First-principles data

| Crystal | System | Method | Remark | Result |
|---|---|---|---|---|
| rutile TiO2 with 1 Ca for Ti and 2 interstitial H in 16 formula units | lowest arrangement found, stress-free, space group P1 | HSE06 on r²SCAN+rVV10 geometries | not checked against measurements; the rutile cell can't hold a distortion that may lower it | calculated band gap 3.6 eV |
| monoclinic (P21/c) HfO2 with Ce on 12.5% of the cation sites, with the dopants filling adjacent cation planes in turn, normal to the polar phase's a axis | stress-free, Hf28Ce4O64 cell | DFT-HSE06 | not checked against measurements | calculated band gap (counting any defect levels) 4.0 eV |
| wurtzite AlN:Si with 18.8% cation-site substitution and 6.25% of cation sites vacant for charge compensation | stress-free, Al36Si9N48 SQS supercell, one configuration | DFT-HSE06 | this method missed its lab check | calculated band gap (counting any defect levels) 4.6 eV |
| (Ca, Hf)-codoped w-GaN with Ca on 12.5% and Hf on 12.5% of cation sites | zero stress, single Ga36Ca6Hf6N48 SQS, homogeneous polarization switching via the nonpolar h-BN-like phase | HSE06 on r²SCAN+rVV10 geometries | - | calculated band gap (at the transition state) 2.3 eV |
| anatase TiO2 co-doped with 1 Ta on Ti and 1 N on O sites per 16 formula units | unstressed, most stable arrangement identified, Pm space group | DFT-PBEsol | not checked against measurements | calculated band gap 1.8 eV |
| rutile TiO2 with 2 Al for Ti and 1 O vacancy in 8 formula units | lowest arrangement found, (110) film clamped to the lattice of MoO2, space group P1 | DD-PBE0 on r²SCAN+rVV10 geometries | not checked against measurements | calculated band gap 4.2 eV |
| (Sr, Sn)-codoped w-GaN with Sr on 25% and Sn on 25% of cation sites | zero stress, single Ga24Sr12Sn12N48 SQS, lowest-energy unconstrained switching path found, 48 f.u. reversed | HSE06 on r²SCAN+rVV10 geometries | a structure has almost no gap, so the k-mesh may be too coarse | calculated band gap (at the transition state) 1.2 eV |
| an antiparallel bilayer of MoS2 in AbA BaB stacking | sites lettered from the bottom, anions in capitals | optB86b-vdW | not checked against measurements | calculated band gap 1.3 eV |